Simulation summary

- Heusler FeCo2Ge (Fm-3m, No. 225): DFT (PBE) (remark: doubtful) density of states N(E) averaged over approximately EF ± 0.4 eV 0.699 states/eV per atom, spin polarization around the Fermi energy -42.32 %
- HfSSe (P3m1, No. 156): PBE+D3(BJ) volume per atom 23 A^3/atom
- ordered GeS0.25Se0.5Te0.25 (Pm, No. 6): rev-vdW-DF2 formation enthalpy -0.2 eV atom⁻¹
- InBSb2 (P-4m2, No. 115): r2SCAN+D3(BJ) computed E_gap 0.0 eV
- Cr2Se2Te, ultrathin sheet: rev-vdW-DF2 lattice parameter a 3.660 Å, mean nearest-neighbor separation 2.579 Å, geometric thickness (center to center of the outermost atoms) 6.107 Å
- TiSeS (P-3m1, No. 164), superlattice, 2/2 stacking: DFT-LDA (remark: doubtful) density of states N(E) averaged over approximately EF ± 0.4 eV 0.301 states/eV per atom
- ordered Cd0.5Zn0.5S (P-4m2, No. 115): r2SCAN meta-GGA directional harmonic mean hole mass ⟨1/mh*⟩⁻¹ 0.376 m_0
- SnIn5Ag2 (P4mm, No. 99): r2SCAN meta-GGA formation enthalpy 0.0 eV atom⁻¹
- WSSe, ultrathin sheet: HSE06@PBE computed smallest valence-to-conduction band gap at the same k-point 2.354 eV
- ZrS2, sheet, two layers, parallel, S over a deeper S: PBE+D3(BJ) E_vac − E_CBM 5.4 eV
- CuPt-ordered GaP0.5As0.5: GFN1-xTB (tight binding) volume per atom 23 A^3/atom
- WS2, ultrathin sheet, bilayer, 180° twist, S above a hollow site: optB88-vdW E_vac − E_CBM 4.1 eV
- Ba2Sb (I4/mmm, No. 139): PET-OMAD-S (machine-learned potential) formation enthalpy -0.9 eV atom⁻¹
- InScGaAlO6 (R3), 1 + 1 superlattice: DFT-LDA directional harmonic mean hole mass ⟨1/mh*⟩⁻¹ 1.610 m_0, Hill shear modulus 91.36 GPa, aggregate Young's modulus Y (VRH) 240.2 GPa, elastic stiffness coefficient c11 365.5 GPa, elastic stiffness coefficient c12 178.3 GPa, elastic stiffness coefficient c13 136.7 GPa
- Ni2Pt2CoFeMn2 (P4mm, No. 99), superlattice, 1/1 stacking: DFT (PBEsol) net magnetic moment μ 1.7 μ_B/atom
- NiCoFePd (Pmmm, No. 47): EAM (force field) Hill shear modulus 52.63 GPa, aggregate Young's modulus Y (VRH) 141.9 GPa, largest normal-mode wavenumber at the simulation cell's Brillouin-zone center 268.5 1/cm
- NiCoFe2 (P4/mmm, No. 123): DFT (PBE) lattice parameter a 2.530 Å, lattice parameter c 7.077 Å, ρ 8.409 g/cm^3, mean nearest-neighbor separation 2.512 Å, average distance d_avg from Co to the 12 nearest atoms 2.516 Å
- ordered CoNiSi0.5Ge1.5 (Pm, No. 6), superlattice, 1/1 stacking: MACE-MPA-0 (machine-learned potential) elastic Debye temperature θD 418.9 K
- TaNbW2C2N2 (Pm), 2 + 2 superlattice: r2SCAN meta-GGA volume per atom 11 A^3/atom
- AlPS2Se2 (P-4, No. 81): PBE+rVV10L effective mass of electrons 0.75 m_0
- AsSbSe2Te, ultrathin sheet, bilayer, 180° twist, Se on top of Se: HSE03 (remark: doubtful) VBM depth below vacuum 5.5 eV
- ordered InP0.5Sb0.25As0.25 (P-4m2, No. 115), superlattice, 2/2 stacking: r2SCAN meta-GGA ρ 5.207 g/cm^3, mean nearest-neighbor separation 2.621 Å, lattice parameter a 4.327 Å, lattice parameter c 24.45 Å, average distance d_avg from As to the 4 nearest atoms 2.642 Å, average distance d_avg from Sb to the 4 nearest atoms 2.778 Å
- Nb2CN (P4/nmm, No. 129): DFT (PBEsol) ρ 8.179 g/cm^3, mean nearest-neighbor separation 2.198 Å, lattice parameter a 3.115 Å, lattice parameter c 8.866 Å, average distance d_avg from Nb to the 6 nearest atoms 2.207 Å
- In2S3, ultrathin sheet: HSEsol VBM depth below vacuum 7.5 eV